Calculations on the ZrVSn(1 1 2) surface (I4/mmm, #139) with r2SCAN yield a work function of 4.32 eV.
With r2SCAN, we obtain for the Pr<sub>2</sub>Sn<sub>3</sub>Bi(1 0 0) surface (Amm2, #38) a work function of 3.47 eV.